Computed values

formula	symmetry	case	theory	remark	result
MoSeTe	P$\bar{6}$m2	under biaxial strain of +2% in the (0001) plane, other dimensions fixed	DFT-LDA	-	E$_{strain}$ 9.937 meV per atom; avg. in-plane stress (+ = tension) 3.836 GPa
In$_{2}$GaAlSb$_{4}$	P$\bar{4}$m2	+1% strain applied along the [001] axis	GGA-PBEsol	-	E$_{strain}$ 0.469 meV per atom; uniaxial stress (+ tensile, − compressive) 0.445 GPa
ordered W$_{0.75}$Mo$_{0.25}$O$_{3}$	Pmm2	(001) biaxial strain, ε = +1.5%	PET-MAD-S 1.6 (machine-learned potential)	-	E$_{strain}$ 7.318 meV per atom; avg. in-plane stress (+ = tension) 5.597 GPa
LaPt$_{3}$Ga$_{2}$	P6/mmm	under biaxial strain of +3% in the (0001) plane, other dimensions fixed	MACE-MPA-0 (machine-learned potential)	-	E$_{strain}$ 27.80 meV per atom; avg. in-plane stress (+ = tension) 7.316 GPa
Fe$_{3}$CoPt$_{4}$Ni$_{4}$	Pmm2	-1% strain applied along the [100] axis	EAM (force field)	-	E$_{strain}$ 0.298 meV per atom; uniaxial stress (+ tensile, − compressive) -0.776 GPa
BaSrTa2O6	P4/mmm	+1.6% uniaxial strain along [100]	rSCAN	doubtful: it includes the strain energy of another functional's geometry	E$_{strain}$ 1.313 meV per atom
LaBiAl$_{2}$O$_{6}$	P4$_{2}$/mcm	(001) biaxial strain, ε = -1%	PET-OMat-S (machine-learned potential)	-	E$_{strain}$ 2.120 meV per atom; avg. in-plane stress (+ = tension) -3.132 GPa
Fe2PtNi2	Cm	+1.5% biaxial strain in the (001) plane	MACE-MPA-0 (machine-learned potential)	-	E$_{strain}$ 3.176 meV per atom; avg. in-plane stress (+ = tension) 2.609 GPa
vacancy-ordered double perovskite Rb$_{2}$SnBr$_{6}$	-	(001) biaxial strain, ε = -2.25%	CHGNet 0.3.0+D3(BJ) (machine-learned potential)	-	E$_{strain}$ 1.374 meV per atom; avg. in-plane stress (+ = tension) -0.296 GPa
tetragonal perovskite BaTiO$_{3}$	-	+0.5% strain applied along the [001] axis	rigid-ion Morse (force field)	doubtful	E$_{strain}$ 0.136 meV per atom; uniaxial stress (+ tensile, − compressive) 0.643 GPa
tetragonal CrB	-	+2.25% shear deformation between [110] and [001]	PET-MAD-S 1.6 (machine-learned potential)	-	E$_{strain}$ 2.543 meV per atom; shear stress component 4.445 GPa
AgCuO	Cmcm	(100) biaxial strain, ε = +1.5%	PET-OMat-S (machine-learned potential)	-	E$_{strain}$ 1.047 meV per atom; avg. in-plane stress (+ = tension) 0.696 GPa